Relaxed structures from a DFT study of the etch step (*N)2(*NH)SiCl + HCl(g) + H2O(g) → (*N)(*NH)SiCl2 + *NH + H2O(g) (HCl breaking the Si-N back bond (to *N), with H2O as the proton's relay) on β-Si3N4(0001) with 6.0 Cl and 6.0 NH per nm²

They can include metastable forms, forms that only their symmetry keeps from distorting, and reference structures, such as a clean host or a free molecule. Many lattices were held, and may come from another functional. Learned potentials proposed many of the starting structures, and made any amorphous part.

A slab (10 Cl, 30 H, 60 N, 1 O and 45 Si atoms), relaxed in r2SCAN+rVV10 with the first 60 atoms held:
146
Lattice="13.1581 0 0 -6.5791 11.3953 0 0 0 27.5" pbc="T T F"
H 10.907 0.976 6
H 6.859 1.361 6
H 1.971 1.461 6
H 4.328 4.775 6
H 0.28 5.159 6
H 8.55 5.26 6
H -2.251 8.573 6
H 6.859 8.958 6
H 1.971 9.058 6
H 4.546 1.866 6.36
H -0.657 2.727 6.36
H 9.269 3.005 6.359
H -2.033 5.664 6.36
H 5.922 6.525 6.36
H 2.689 6.803 6.359
H 4.546 9.463 6.36
H -0.657 10.323 6.36
H -3.89 10.602 6.359
N 8.772 0 7.197
Si 10.487 0.212 7.197
Si 7.731 1.379 7.197
Si 1.52 2.207 7.197
N -0.203 2.392 7.197
N 4.609 2.426 7.197
N 8.752 2.779 7.197
N 2.193 3.798 7.197
Si 3.908 4.011 7.197
Si 1.152 5.177 7.197
Si 8.099 6.006 7.197
N -1.97 6.225 7.197
N 6.376 6.191 7.197
N 2.173 6.577 7.197
N -4.386 7.597 7.197
Si -2.672 7.809 7.197
Si 7.731 8.975 7.197
Si 1.52 9.804 7.197
N -0.203 9.989 7.197
N 4.609 10.023 7.197
N -4.406 10.375 7.197
N 4.386 0 8.649
N 10.985 1.02 8.649
N 1.97 1.372 8.649
N 6.783 1.406 8.649
Si 5.059 1.591 8.649
Si -1.152 2.42 8.649
Si 9.251 3.586 8.649
N -2.193 3.799 8.649
N 4.406 4.818 8.649
N 0.203 5.205 8.649
N 8.549 5.171 8.649
Si -1.52 5.389 8.649
Si 5.427 6.218 8.649
Si 2.672 7.384 8.649
N 4.386 7.597 8.649
N -2.173 8.617 8.649
N 1.97 8.969 8.649
N 6.782 9.003 8.649
Si 5.059 9.188 8.649
Si -1.152 10.017 8.649
Si -3.908 11.183 8.649
Si 10.51 0.209 10.112
Si 7.747 1.365 10.084
Si 1.498 2.181 10.147
N -0.221 2.393 10.104
N 4.609 2.424 10.082
N 8.749 2.777 10.08
Si 3.9 4.003 10.093
Si 1.156 5.182 10.093
Si 8.089 6.012 10.093
N -1.974 6.219 10.083
N 6.36 6.187 10.094
N 2.19 6.573 10.085
N 8.766 7.602 10.106
Si -2.673 7.804 10.094
Si 7.732 8.988 10.103
Si 1.517 9.802 10.097
N -0.209 9.989 10.092
N 4.634 10.017 10.108
N -4.399 10.387 10.098
N 2.214 11.386 10.102
N 2.184 3.781 10.186
N 6.789 1.356 11.516
Si 5.089 1.587 11.52
Si 9.218 3.589 11.535
N 4.354 4.846 11.537
N 0.19 5.216 11.521
N 8.544 5.171 11.532
Si -1.536 5.386 11.538
Si 2.677 7.381 11.546
N -2.166 8.604 11.541
N 1.969 8.955 11.542
N 4.395 0.01 11.628
N 11 1.032 11.577
N 1.92 1.333 11.631
Si -1.17 2.461 11.564
N 10.924 3.811 11.608
Si 5.417 6.22 11.55
N 6.794 9.006 11.571
Si 5.071 9.201 11.584
Si -1.158 10.006 11.551
Si -3.891 11.165 11.571
N 4.391 7.606 11.656
N 4.69 2.533 12.864
N -0.144 2.73 12.902
N 8.667 2.729 12.891
N 6.431 6.152 12.911
N -2.003 6.261 12.912
N 2.162 6.456 12.881
N -0.154 9.97 12.922
N 4.526 10.076 12.945
N -4.273 10.185 12.909
Si 10.433 0.238 13.011
Si 7.711 1.341 12.971
Si 3.947 4.02 12.979
Si 1.081 5.153 12.979
Si 8.11 5.984 12.985
N 8.783 7.545 13.048
Si -2.689 7.805 12.985
Si 7.767 8.91 12.999
Si 1.525 9.804 12.978
N 2.165 11.379 13.02
Si 1.375 1.924 13.188
N 2.181 3.744 13.296
H 4.62 1.983 13.714
H -0.689 2.799 13.762
H 9.129 2.986 13.754
H -2.078 5.708 13.758
H 5.999 6.5 13.758
H 2.59 6.733 13.757
H 4.516 9.535 13.802
H -0.61 10.234 13.787
H -3.865 10.505 13.782
Cl 0.297 0.328 14.16
H 2.192 3.784 14.326
Cl 6.707 1.321 14.775
Cl 10.659 1.276 14.796
Cl 4.421 4.906 14.789
Cl 8.62 5.108 14.785
Cl 0.17 5.332 14.807
Cl -2.169 8.631 14.807
Cl 6.699 8.722 14.772
Cl 2.038 8.907 14.769
Cl 2.819 1.499 14.874
H 0.064 1.66 16.102
O 0.045 2.583 16.39
H 0.859 2.686 16.894

A slab (10 Cl, 30 H, 60 N, 1 O and 45 Si atoms), relaxed in r2SCAN+rVV10 with the first 60 atoms held:
146
Lattice="13.1581 0 0 -6.5791 11.3953 0 0 0 27.5" pbc="T T F"
H 10.907 0.976 6
H 6.859 1.361 6
H 1.971 1.461 6
H 4.328 4.775 6
H 0.28 5.159 6
H 8.55 5.26 6
H -2.251 8.573 6
H 6.859 8.958 6
H 1.971 9.058 6
H 4.546 1.866 6.36
H -0.657 2.727 6.36
H 9.269 3.005 6.359
H -2.033 5.664 6.36
H 5.922 6.525 6.36
H 2.689 6.803 6.359
H 4.546 9.463 6.36
H -0.657 10.323 6.36
H -3.89 10.602 6.359
N 8.772 0 7.197
Si 10.487 0.212 7.197
Si 7.731 1.379 7.197
Si 1.52 2.207 7.197
N -0.203 2.392 7.197
N 4.609 2.426 7.197
N 8.752 2.779 7.197
N 2.193 3.798 7.197
Si 3.908 4.011 7.197
Si 1.152 5.177 7.197
Si 8.099 6.006 7.197
N -1.97 6.225 7.197
N 6.376 6.191 7.197
N 2.173 6.577 7.197
N -4.386 7.597 7.197
Si -2.672 7.809 7.197
Si 7.731 8.975 7.197
Si 1.52 9.804 7.197
N -0.203 9.989 7.197
N 4.609 10.023 7.197
N -4.406 10.375 7.197
N 4.386 0 8.649
N 10.985 1.02 8.649
N 1.97 1.372 8.649
N 6.783 1.406 8.649
Si 5.059 1.591 8.649
Si -1.152 2.42 8.649
Si 9.251 3.586 8.649
N -2.193 3.799 8.649
N 4.406 4.818 8.649
N 0.203 5.205 8.649
N 8.549 5.171 8.649
Si -1.52 5.389 8.649
Si 5.427 6.218 8.649
Si 2.672 7.384 8.649
N 4.386 7.597 8.649
N -2.173 8.617 8.649
N 1.97 8.969 8.649
N 6.782 9.003 8.649
Si 5.059 9.188 8.649
Si -1.152 10.017 8.649
Si -3.908 11.183 8.649
N 8.772 0 10.102
Si 10.488 0.206 10.098
Si 7.737 1.384 10.098
Si 1.511 2.209 10.095
N -0.215 2.388 10.097
N 4.616 2.417 10.098
N 8.755 2.79 10.098
N 2.192 3.798 10.105
Si 3.909 4.003 10.097
Si 1.156 5.183 10.098
Si 8.092 6.007 10.099
N -1.96 6.217 10.098
N 6.365 6.186 10.096
N 2.176 6.588 10.096
N -4.385 7.597 10.104
Si -2.669 7.802 10.099
Si 7.737 8.98 10.097
Si 1.513 9.807 10.097
N -0.214 9.985 10.097
N 4.619 10.016 10.096
N -4.404 10.388 10.097
N 10.969 1.024 11.549
N 1.981 1.383 11.549
N 4.388 4.824 11.548
N 1.984 8.981 11.548
N 6.787 8.99 11.549
N 6.787 1.389 11.551
Si 5.071 1.585 11.556
Si -1.164 2.412 11.555
Si 9.247 3.598 11.559
N -2.193 3.799 11.644
N 0.208 5.19 11.551
N 8.56 5.182 11.551
Si -1.51 5.386 11.559
Si 5.418 6.212 11.554
Si 2.673 7.398 11.552
N 4.388 7.598 11.639
N -2.187 8.619 11.552
Si 5.071 9.185 11.554
Si -1.159 10.007 11.557
Si -3.908 11.192 11.556
N -2.193 11.393 11.646
N -0.145 2.396 12.922
N 4.576 2.477 12.92
N 8.724 2.726 12.924
N 6.433 6.194 12.918
N -2.001 6.273 12.927
N 2.153 6.525 12.917
N -0.14 9.988 12.921
N 4.579 10.074 12.918
N -4.437 10.324 12.923
Si 10.469 0.218 12.994
Si 7.739 1.356 12.992
Si 1.531 2.231 12.979
Si 3.888 4.017 12.989
Si 1.161 5.163 12.99
Si 8.112 6.02 12.995
Si -2.693 7.811 12.994
Si 7.736 8.952 12.991
Si 1.539 9.82 12.991
N 8.774 0 13.057
N 2.194 3.8 13.065
N -4.386 7.597 13.058
H 4.624 1.964 13.792
H -0.607 2.677 13.781
H 9.179 2.992 13.791
H -2.026 5.736 13.788
H 5.976 6.461 13.782
H 2.598 6.803 13.784
H 4.595 9.551 13.786
H -0.598 10.244 13.787
H -3.934 10.546 13.775
Cl 10.97 1.093 14.788
Cl 2.04 1.338 14.792
Cl 6.722 1.348 14.791
Cl 4.394 4.885 14.796
Cl 8.611 5.149 14.789
Cl 0.156 5.167 14.79
Cl -2.195 8.699 14.793
Cl 2.049 8.947 14.793
Cl 6.722 8.946 14.791
H 0.954 2.52 16.583
Cl -2.209 3.857 17.125
H -0.972 3.395 17.255
O 0.623 2.901 17.409
H 1.153 3.696 17.54

A slab (10 Cl, 30 H, 60 N, 1 O and 45 Si atoms), relaxed in r2SCAN+rVV10 with the first 60 atoms held:
146
Lattice="13.1581 0 0 -6.5791 11.3953 0 0 0 27.5" pbc="T T F"
H 10.907 0.976 6
H 6.859 1.361 6
H 1.971 1.461 6
H 4.328 4.775 6
H 0.28 5.159 6
H 8.55 5.26 6
H -2.251 8.573 6
H 6.859 8.958 6
H 1.971 9.058 6
H 4.546 1.866 6.36
H -0.657 2.727 6.36
H 9.269 3.005 6.359
H -2.033 5.664 6.36
H 5.922 6.525 6.36
H 2.689 6.803 6.359
H 4.546 9.463 6.36
H -0.657 10.323 6.36
H -3.89 10.602 6.359
N 8.772 0 7.197
Si 10.487 0.212 7.197
Si 7.731 1.379 7.197
Si 1.52 2.207 7.197
N -0.203 2.392 7.197
N 4.609 2.426 7.197
N 8.752 2.779 7.197
N 2.193 3.798 7.197
Si 3.908 4.011 7.197
Si 1.152 5.177 7.197
Si 8.099 6.006 7.197
N -1.97 6.225 7.197
N 6.376 6.191 7.197
N 2.173 6.577 7.197
N -4.386 7.597 7.197
Si -2.672 7.809 7.197
Si 7.731 8.975 7.197
Si 1.52 9.804 7.197
N -0.203 9.989 7.197
N 4.609 10.023 7.197
N -4.406 10.375 7.197
N 4.386 0 8.649
N 10.985 1.02 8.649
N 1.97 1.372 8.649
N 6.783 1.406 8.649
Si 5.059 1.591 8.649
Si -1.152 2.42 8.649
Si 9.251 3.586 8.649
N -2.193 3.799 8.649
N 4.406 4.818 8.649
N 0.203 5.205 8.649
N 8.549 5.171 8.649
Si -1.52 5.389 8.649
Si 5.427 6.218 8.649
Si 2.672 7.384 8.649
N 4.386 7.597 8.649
N -2.173 8.617 8.649
N 1.97 8.969 8.649
N 6.782 9.003 8.649
Si 5.059 9.188 8.649
Si -1.152 10.017 8.649
Si -3.908 11.183 8.649
N 8.772 -0.001 10.103
Si 10.488 0.205 10.096
Si 7.736 1.383 10.097
Si 1.512 2.21 10.096
N -0.214 2.387 10.097
N 4.617 2.419 10.097
N 8.756 2.789 10.097
N 2.192 3.798 10.104
Si 3.909 4.004 10.097
Si 1.157 5.183 10.098
Si 8.092 6.008 10.098
N -1.96 6.217 10.097
N 6.365 6.187 10.097
N 2.175 6.589 10.097
N -4.385 7.597 10.103
Si -2.669 7.802 10.098
Si 7.736 8.98 10.097
Si 1.513 9.805 10.098
N -0.214 9.985 10.097
N 4.618 10.016 10.097
N -4.404 10.387 10.096
N 10.968 1.025 11.548
N 1.983 1.382 11.548
N 6.785 1.387 11.548
N 4.388 4.825 11.549
N 8.563 5.183 11.55
N -2.189 8.622 11.55
N 6.787 8.989 11.548
N 4.386 -0.001 11.644
Si 5.069 1.587 11.555
Si -1.161 2.412 11.556
Si 9.248 3.597 11.557
N -2.192 3.798 11.647
N 0.207 5.187 11.551
Si -1.51 5.387 11.557
Si 5.419 6.212 11.557
Si 2.67 7.396 11.557
N 4.386 7.598 11.645
N 1.983 8.981 11.55
Si 5.071 9.184 11.556
Si -1.159 10.009 11.556
Si -3.908 11.192 11.555
N -0.143 2.386 12.923
N 4.577 2.479 12.919
N 8.72 2.725 12.92
N 6.437 6.19 12.921
N -1.998 6.279 12.923
N 2.144 6.524 12.922
N -0.142 9.989 12.921
N 4.583 10.078 12.922
N -4.436 10.324 12.92
Si 10.463 0.218 12.986
Si 7.735 1.355 12.99
Si 1.537 2.227 12.983
Si 3.887 4.019 12.992
Si 1.157 5.157 12.992
Si 8.116 6.022 12.993
Si -2.693 7.816 12.992
Si 7.735 8.954 12.991
Si 1.536 9.818 12.993
N 8.772 0 13.057
N 2.193 3.799 13.061
N -4.386 7.598 13.057
H 4.608 1.961 13.789
H -0.594 2.688 13.779
H 9.154 3.009 13.791
H -2.001 5.75 13.787
H 5.978 6.447 13.787
H 2.599 6.792 13.787
H 4.57 9.544 13.784
H -0.602 10.244 13.787
H -3.946 10.56 13.776
Cl 10.961 1.099 14.793
Cl 2.053 1.346 14.792
Cl 6.723 1.351 14.791
Cl 4.39 4.893 14.79
Cl 0.146 5.144 14.794
Cl 8.627 5.148 14.792
Cl -2.196 8.698 14.793
Cl 2.048 8.95 14.792
Cl 6.727 8.948 14.792
H 12.987 0.185 16.287
O 13.011 0.169 17.252
H 0.699 0.563 17.49
H 6.328 9.943 17.865
Cl 6.278 8.712 18.323

A slab (10 Cl, 30 H, 60 N, 1 O and 45 Si atoms), relaxed in r2SCAN+rVV10 with the first 60 atoms held:
146
Lattice="13.1581 0 0 -6.5791 11.3953 0 0 0 27.5" pbc="T T F"
H 10.907 0.976 6
H 6.859 1.361 6
H 1.971 1.461 6
H 4.328 4.775 6
H 0.28 5.159 6
H 8.55 5.26 6
H -2.251 8.573 6
H 6.859 8.958 6
H 1.971 9.058 6
H 4.546 1.866 6.36
H -0.657 2.727 6.36
H 9.269 3.005 6.359
H -2.033 5.664 6.36
H 5.922 6.525 6.36
H 2.689 6.803 6.359
H 4.546 9.463 6.36
H -0.657 10.323 6.36
H -3.89 10.602 6.359
N 8.772 0 7.197
Si 10.487 0.212 7.197
Si 7.731 1.379 7.197
Si 1.52 2.207 7.197
N -0.203 2.392 7.197
N 4.609 2.426 7.197
N 8.752 2.779 7.197
N 2.193 3.798 7.197
Si 3.908 4.011 7.197
Si 1.152 5.177 7.197
Si 8.099 6.006 7.197
N -1.97 6.225 7.197
N 6.376 6.191 7.197
N 2.173 6.577 7.197
N -4.386 7.597 7.197
Si -2.672 7.809 7.197
Si 7.731 8.975 7.197
Si 1.52 9.804 7.197
N -0.203 9.989 7.197
N 4.609 10.023 7.197
N -4.406 10.375 7.197
N 4.386 0 8.649
N 10.985 1.02 8.649
N 1.97 1.372 8.649
N 6.783 1.406 8.649
Si 5.059 1.591 8.649
Si -1.152 2.42 8.649
Si 9.251 3.586 8.649
N -2.193 3.799 8.649
N 4.406 4.818 8.649
N 0.203 5.205 8.649
N 8.549 5.171 8.649
Si -1.52 5.389 8.649
Si 5.427 6.218 8.649
Si 2.672 7.384 8.649
N 4.386 7.597 8.649
N -2.173 8.617 8.649
N 1.97 8.969 8.649
N 6.782 9.003 8.649
Si 5.059 9.188 8.649
Si -1.152 10.017 8.649
Si -3.908 11.183 8.649
N 8.772 -0.001 10.104
Si 10.488 0.205 10.095
Si 7.735 1.383 10.097
Si 1.513 2.209 10.097
N -0.214 2.387 10.096
N 4.617 2.419 10.097
N 8.755 2.788 10.097
N 2.193 3.798 10.103
Si 3.909 4.004 10.098
Si 1.157 5.183 10.098
Si 8.092 6.008 10.098
N -1.962 6.217 10.096
N 6.365 6.188 10.097
N 2.176 6.589 10.097
N -4.386 7.597 10.104
Si -2.669 7.803 10.098
Si 7.737 8.981 10.097
Si 1.511 9.806 10.098
N -0.215 9.985 10.098
N 4.619 10.016 10.096
N -4.404 10.388 10.098
N 10.969 1.026 11.546
N 1.98 1.383 11.55
N 6.784 1.387 11.548
N 4.388 4.825 11.549
N 0.206 5.188 11.549
N 8.564 5.182 11.548
N -2.19 8.622 11.55
N 6.787 8.987 11.549
N 4.384 -0.001 11.645
Si 5.068 1.586 11.556
Si -1.16 2.414 11.554
Si 9.249 3.597 11.555
N -2.193 3.797 11.643
Si -1.51 5.385 11.555
Si 5.42 6.211 11.557
Si 2.67 7.396 11.557
N 4.386 7.598 11.647
N 1.984 8.982 11.55
Si 5.071 9.184 11.555
Si -1.162 10.009 11.557
Si -3.911 11.193 11.56
N -0.145 2.39 12.921
N 4.577 2.48 12.92
N 8.721 2.724 12.918
N 6.439 6.189 12.919
N -2.003 6.274 12.919
N 2.141 6.527 12.922
N -0.143 9.99 12.922
N 4.583 10.08 12.92
N -4.441 10.326 12.928
Si 10.46 0.218 12.98
Si 7.732 1.357 12.991
Si 1.536 2.225 12.989
Si 3.885 4.019 12.991
Si 1.156 5.157 12.991
Si 8.119 6.021 12.991
Si -2.689 7.815 12.995
Si 7.738 8.952 12.989
Si 1.534 9.82 12.992
N 8.77 0.001 13.058
N 2.192 3.8 13.056
N -4.384 7.597 13.058
H 4.583 1.953 13.786
H -0.592 2.706 13.774
H 9.147 3.016 13.79
H -1.991 5.75 13.787
H 5.979 6.436 13.788
H 2.6 6.789 13.787
H 4.555 9.54 13.777
H -0.604 10.242 13.789
H -3.964 10.567 13.79
Cl 10.958 1.105 14.791
Cl 2.048 1.353 14.79
Cl 6.723 1.355 14.79
Cl 4.387 4.897 14.79
Cl 0.145 5.143 14.793
Cl 8.627 5.147 14.791
Cl -2.187 8.69 14.787
Cl 6.716 8.94 14.791
Cl 2.057 8.953 14.795
H 12.992 0.269 16.212
O -0.046 0.158 17.165
H -5.079 10.888 17.414
H 5.825 10.96 17.438
Cl -3.868 10.376 17.526

A slab (10 Cl, 30 H, 60 N, 1 O and 45 Si atoms), relaxed in r2SCAN+rVV10 with the first 60 atoms held:
146
Lattice="13.1581 0 0 -6.5791 11.3953 0 0 0 27.5" pbc="T T F"
H 10.907 0.976 6
H 6.859 1.361 6
H 1.971 1.461 6
H 4.328 4.775 6
H 0.28 5.159 6
H 8.55 5.26 6
H -2.251 8.573 6
H 6.859 8.958 6
H 1.971 9.058 6
H 4.546 1.866 6.36
H -0.657 2.727 6.36
H 9.269 3.005 6.359
H -2.033 5.664 6.36
H 5.922 6.525 6.36
H 2.689 6.803 6.359
H 4.546 9.463 6.36
H -0.657 10.323 6.36
H -3.89 10.602 6.359
N 8.772 0 7.197
Si 10.487 0.212 7.197
Si 7.731 1.379 7.197
Si 1.52 2.207 7.197
N -0.203 2.392 7.197
N 4.609 2.426 7.197
N 8.752 2.779 7.197
N 2.193 3.798 7.197
Si 3.908 4.011 7.197
Si 1.152 5.177 7.197
Si 8.099 6.006 7.197
N -1.97 6.225 7.197
N 6.376 6.191 7.197
N 2.173 6.577 7.197
N -4.386 7.597 7.197
Si -2.672 7.809 7.197
Si 7.731 8.975 7.197
Si 1.52 9.804 7.197
N -0.203 9.989 7.197
N 4.609 10.023 7.197
N -4.406 10.375 7.197
N 4.386 0 8.649
N 10.985 1.02 8.649
N 1.97 1.372 8.649
N 6.783 1.406 8.649
Si 5.059 1.591 8.649
Si -1.152 2.42 8.649
Si 9.251 3.586 8.649
N -2.193 3.799 8.649
N 4.406 4.818 8.649
N 0.203 5.205 8.649
N 8.549 5.171 8.649
Si -1.52 5.389 8.649
Si 5.427 6.218 8.649
Si 2.672 7.384 8.649
N 4.386 7.597 8.649
N -2.173 8.617 8.649
N 1.97 8.969 8.649
N 6.782 9.003 8.649
Si 5.059 9.188 8.649
Si -1.152 10.017 8.649
Si -3.908 11.183 8.649
N 8.772 -0.001 10.103
Si 10.489 0.206 10.098
Si 7.737 1.383 10.097
Si 1.511 2.209 10.097
N -0.215 2.388 10.099
N 4.617 2.419 10.096
N 8.754 2.79 10.097
N 2.192 3.798 10.107
Si 3.908 4.003 10.095
Si 1.156 5.183 10.098
Si 8.092 6.007 10.098
N -1.961 6.217 10.098
N 6.365 6.186 10.096
N 2.177 6.587 10.097
N -4.386 7.597 10.105
Si -2.669 7.802 10.098
Si 7.736 8.981 10.097
Si 1.512 9.806 10.098
N -0.215 9.984 10.098
N 4.618 10.016 10.096
N -4.404 10.388 10.097
N 10.967 1.026 11.55
N 1.985 1.386 11.55
N 6.786 1.388 11.548
N 4.39 4.825 11.547
N 0.206 5.187 11.55
N 1.983 8.979 11.549
N 6.786 8.985 11.549
N 4.386 -0.001 11.646
Si 5.071 1.585 11.553
Si -1.162 2.412 11.561
Si 9.247 3.596 11.557
N 10.963 3.798 11.647
N 8.559 5.181 11.551
Si -1.51 5.385 11.558
Si 5.42 6.213 11.555
Si 2.672 7.396 11.554
N 4.388 7.597 11.643
N -2.19 8.621 11.551
Si 5.07 9.185 11.555
Si -1.16 10.008 11.557
Si -3.909 11.194 11.556
N -0.143 2.392 12.926
N 4.579 2.48 12.917
N 8.718 2.726 12.922
N 6.433 6.188 12.924
N -2 6.276 12.923
N 2.15 6.522 12.918
N -0.143 9.985 12.922
N 4.577 10.075 12.918
N -4.438 10.324 12.921
Si 10.465 0.219 12.994
Si 7.736 1.354 12.989
Si 1.535 2.222 12.99
Si 3.884 4.015 12.98
Si 1.155 5.16 12.993
Si 8.114 6.02 12.993
Si -2.694 7.815 12.993
Si 7.736 8.954 12.99
Si 1.537 9.819 12.991
N 2.193 3.8 13.07
N 8.77 7.596 13.061
N 2.191 11.394 13.057
H 4.579 1.948 13.78
H -0.601 2.626 13.801
H 9.185 2.982 13.784
H -2.02 5.741 13.783
H 5.986 6.506 13.776
H 2.572 6.819 13.789
H 4.593 9.552 13.786
H -0.601 10.243 13.788
H -3.977 10.584 13.785
Cl 10.969 1.093 14.785
Cl 2.053 1.346 14.791
Cl 6.719 1.348 14.79
Cl 4.397 4.884 14.796
Cl 8.624 5.145 14.792
Cl 0.156 5.165 14.796
Cl -2.197 8.696 14.794
Cl 2.048 8.947 14.794
Cl 6.722 8.95 14.79
H 2.451 4.028 16.329
O 2.184 3.949 17.255
H 0.642 3.257 17.365
Cl -0.555 2.705 17.471
H 2.848 3.379 17.658

A slab (10 Cl, 28 H, 60 N and 45 Si atoms), relaxed in r2SCAN+rVV10 with the first 60 atoms held:
143
Lattice="13.1581 0 0 -6.5791 11.3953 0 0 0 27.5" pbc="T T F"
H 10.907 0.976 6
H 6.859 1.361 6
H 1.971 1.461 6
H 4.328 4.775 6
H 0.28 5.159 6
H 8.55 5.26 6
H -2.251 8.573 6
H 6.859 8.958 6
H 1.971 9.058 6
H 4.546 1.866 6.36
H -0.657 2.727 6.36
H 9.269 3.005 6.359
H -2.033 5.664 6.36
H 5.922 6.525 6.36
H 2.689 6.803 6.359
H 4.546 9.463 6.36
H -0.657 10.323 6.36
H -3.89 10.602 6.359
N 8.772 0 7.197
Si 10.487 0.212 7.197
Si 7.731 1.379 7.197
Si 1.52 2.207 7.197
N -0.203 2.392 7.197
N 4.609 2.426 7.197
N 8.752 2.779 7.197
N 2.193 3.798 7.197
Si 3.908 4.011 7.197
Si 1.152 5.177 7.197
Si 8.099 6.006 7.197
N -1.97 6.225 7.197
N 6.376 6.191 7.197
N 2.173 6.577 7.197
N -4.386 7.597 7.197
Si -2.672 7.809 7.197
Si 7.731 8.975 7.197
Si 1.52 9.804 7.197
N -0.203 9.989 7.197
N 4.609 10.023 7.197
N -4.406 10.375 7.197
N 4.386 0 8.649
N 10.985 1.02 8.649
N 1.97 1.372 8.649
N 6.783 1.406 8.649
Si 5.059 1.591 8.649
Si -1.152 2.42 8.649
Si 9.251 3.586 8.649
N -2.193 3.799 8.649
N 4.406 4.818 8.649
N 0.203 5.205 8.649
N 8.549 5.171 8.649
Si -1.52 5.389 8.649
Si 5.427 6.218 8.649
Si 2.672 7.384 8.649
N 4.386 7.597 8.649
N -2.173 8.617 8.649
N 1.97 8.969 8.649
N 6.782 9.003 8.649
Si 5.059 9.188 8.649
Si -1.152 10.017 8.649
Si -3.908 11.183 8.649
N 8.779 0.011 10.114
Si 10.501 0.219 10.111
Si 7.733 1.39 10.099
Si 1.51 2.206 10.092
N -0.213 2.396 10.115
N 4.626 2.428 10.088
N 8.765 2.784 10.097
Si 3.904 4.004 10.109
Si 1.154 5.189 10.111
Si 8.085 5.988 10.104
N -1.963 6.213 10.092
N 6.355 6.15 10.106
N 2.18 6.587 10.086
N 8.767 7.578 10.107
Si -2.675 7.796 10.094
Si 7.741 8.967 10.092
Si 1.517 9.816 10.093
N -0.211 9.985 10.097
N 4.624 10.027 10.093
N -4.391 10.357 10.08
N 2.185 3.798 10.156
N 2.029 1.327 11.442
Si 5.054 1.591 11.549
Si 2.713 7.418 11.51
N -2.19 8.608 11.547
N 1.992 8.981 11.535
N 6.794 8.989 11.543
Si 5.087 9.188 11.541
Si -3.893 11.155 11.536
N 11.004 1.021 11.587
N 6.774 1.411 11.551
Si -1.107 2.41 11.607
Si 9.27 3.583 11.557
N -2.17 3.786 11.638
N 4.327 4.818 11.588
N 0.209 5.241 11.578
N 8.558 5.158 11.552
Si -1.52 5.383 11.552
Si 5.403 6.186 11.564
N 4.417 7.603 11.598
Si -1.155 9.995 11.559
N -2.177 11.383 11.657
H 2.447 1.943 12.131
N 4.452 2.48 12.881
N 8.75 2.702 12.92
N -2.079 6.248 12.9
N 6.426 6.169 12.921
N 2.28 6.533 12.873
N -0.142 9.945 12.925
N 4.566 10.051 12.912
N -4.413 10.281 12.9
Si 10.441 0.185 12.996
Si 7.729 1.356 12.985
Si 3.781 4.028 13.046
Si 1.129 5.33 13.037
Si 8.105 6 12.99
Si -2.72 7.807 12.983
Si 7.729 8.942 12.989
Si 1.535 9.8 12.983
N 2.169 11.383 13.038
N -0.245 2.4 13.12
N 8.749 7.578 13.066
N 2.049 3.885 13.355
H 4.388 1.907 13.716
H 2.706 6.84 13.739
H -1.002 2.24 13.794
H 9.174 2.989 13.794
H -2.123 5.703 13.753
H 5.969 6.406 13.794
H 4.572 9.513 13.77
H -0.599 10.207 13.791
H -3.924 10.525 13.75
Si 1.104 2.674 14.121
Cl 0.145 5.873 14.746
Cl 2.381 1.196 14.809
Cl 6.672 1.376 14.752
Cl 4.445 4.849 14.825
Cl 8.601 5.122 14.797
Cl -2.215 8.685 14.787
Cl 2.072 8.942 14.783
Cl 6.711 8.958 14.786
Cl 10.859 0.954 14.876
Cl 0.276 3.036 15.973
